* indium aluminum nitride (In2AlN3) (space group Cmc2_1), -1.6% biaxial strain in the (100) plane: DFT-PBE electron effective mass 0.13 electron masses
* TiSiO4 (space group F-43m): revPBE electron effective mass 3.68 electron masses
* Si5GeN8 (space group Pm), +1.2% uniaxial strain along [010]: GFN1-xTB (tight binding) electron effective mass 0.88 electron masses
* zinc cadmium tungsten oxide (Zn2CdWO6) (space group Imm2): LDA+U electron effective mass 0.43 electron masses
* silver copper oxide (AgCuO) (space group Cmcm): PBE+D3(BJ) electron effective mass 3.46 electron masses
* tin indium zirconium oxide (SnIn2ZrO6) (space group R32): DFT-PBE electron effective mass 0.89 electron masses
* calcium fluoride (CaF2) (space group Fm-3m), at 2.5 GPa: GLLB-SC electron effective mass 0.62 electron masses
* GaAlPAs (space group Pmm2), -1.6% uniaxial strain along [010]: DFT-PBEsol electron effective mass 0.32 electron masses
* SrCaC2O6 (space group Pmc2_1), +0.75% biaxial strain in the (001) plane: DFT (LDA) electron effective mass 1.10 electron masses
* potassium bismuth niobium chloride (K4BiNbCl12) (space group R-3m): DFT-PBEsol (remark: doubtful) electron effective mass 2.77 electron masses
* ScB5N6 (space group R32), at 0.5 GPa: DFT (LDA) electron effective mass 0.66 electron masses
* CaZrO2I2 (space group P4mm), at 2 GPa: PBE+D3(BJ) electron effective mass 0.75 electron masses
* cubic K2SiF6, +0.8% uniaxial strain along [001]: PBE+D3 electron effective mass 0.57 electron masses
* Ge2GaSbTe5 (space group Cm): DFT-r2SCAN (remark: doubtful: the gap is so narrow that the bands may be inverted) electron effective mass 0.15 electron masses
* indium gallium oxide (InGa3O6) (space group Cm), +1.6% uniaxial strain along [001]: DFT-PBE (remark: doubtful: the differences between the cells may be largely numerical noise or rounding) electron effective mass 0.20 electron masses
* H2NbBiO6 (space group R-3): DFT-PBEsol electron effective mass 0.86 electron masses